Computed values

With DD-r2SCANH with spin-orbit coupling, we obtain for YAuO2 [R-3m] a lowest direct band-to-band transition energy minus band gap in DD-r2SCANH of 0.00 eV.